Calculated properties

r²SCAN+rVV10//rev-vdW-DF2 run on Si2H6(ads) → SiH3SiH2(ads) + H(ads) on TaSi2(10-12) (Si termination, I precoverage 6.5 nm⁻²), slab cell with a surface area of 1.53 nm² (remark: the same calculation in rev-vdW-DF2 missed its lab check on clean surfaces' barriers; the surface itself rearranges; the layer rearranges into a higher form than its reference, and a lower one may exist; the search may have missed a lower arrangement of the layer; it binds differently on the clean surface; the clean surface's value is doubtful) finished: change in transition-state energy from the clean surface, with both energies relative to the gas = 2.29 eV
RPBE//rev-vdW-DF2 run on RuF5(ads) → RuF4(ads) + F(ads) on RuAl(100) (Al termination, H precoverage 14.9 nm⁻²), slab cell with a surface area of 1.07 nm² (remark: the layer rearranges into a higher form than its reference, and a lower one may exist; the clean surface's value is doubtful) finished: change in transition-state energy from the clean surface, with both energies relative to the gas = -0.03 eV
RPBE//rev-vdW-DF2 run on reaction Ir(cod)(Cp)* → Ir(Cp)* + cod* on Ir(111) precovered with 1.2 (Cp) per nm², 1.61 nm² cell, cod: 1,5-cyclooctadiene (remark: a stray imaginary mode, so a lower structure may lie near; DFT didn't follow the whole path; it binds differently on the clean surface; the clean surface's value is doubtful) finished: change in transition-state energy from the clean surface, with both energies relative to the gas = 0.68 eV
r²SCAN+rVV10//rev-vdW-DF2 run on reaction Rh(C2H4)2(acac)* → Rh(C2H4)(acac)* + C2H4* on Rh(111) precovered with 23.5 B per nm², 1.57 nm² cell, acac: acetylacetonate (remark: the same calculation in rev-vdW-DF2 missed its lab check on clean surfaces' barriers; the layer has a lower arrangement that the search missed; the surface itself rearranges; the search may have missed a lower arrangement of the layer; the slab's lower magnetic state isn't used; it binds differently on the clean surface; the clean surface's value is doubtful) finished: change in transition-state energy from the clean surface, with both energies relative to the gas = 0.83 eV
rev-vdW-DF2 run on the reaction Ru(EtCp)(dmpd)* → Ru(dmpd)* + (EtCp)* on Ru(10-15) precovered with 1.2 (EtCp) per nm², 1.69 nm² cell, dmpd: 2,4-dimethylpentadienyl (remark: this method missed its lab check on clean surfaces' barriers; the barrier may be far too high, as the path may not begin at the reactant's lowest pose; the saddle is mainly another motion than the bond's breaking; the clean surface's value is doubtful; it binds differently on the clean surface) finished: change in transition-state energy from the clean surface, with both energies relative to the gas = 1.51 eV
RPBE//rev-vdW-DF2 run on the reaction Si2Cl6* → SiCl2SiCl3* + Cl* on Si-terminated IrSi(011) (axes b < a < c) precovered with 7.6 Si per nm², 1.57 nm² cell (remark: it binds differently on the clean surface) finished: change in transition-state energy from the clean surface, with both energies relative to the gas = -0.39 eV
RPBE//rev-vdW-DF2 run on SiH3N(CH3)2* → N(CH3)2* + SiH3* over CoSi(100) terminated by Co and Si, iPr-amd precoverage 1.3 nm⁻², 1.56 nm² cell, iPr-amd: N,N'-diisopropylacetamidinate (remark: the program warned about an electronic state; only an estimate, as no saddle converged; the clean surface's cell may differ in width) finished: change in transition-state energy from the clean surface, with both energies relative to the gas = 1.49 eV
rev-vdW-DF2 run on decomposition of surface-bound SiH3N(CH3)2 to surface-bound SiH2N(CH3)2 and H on Si-terminated PtSi(011) (b < a < c) bearing an Si precoverage of 15.8 per nm², slab cell with a surface area of 1.58 nm² (remark: this method missed its lab check on clean surfaces' barriers; the surface itself rearranges; the search may have missed a lower arrangement of the layer; it binds differently on the clean surface) finished: change in transition-state energy from the clean surface, with both energies relative to the gas = 0.77 eV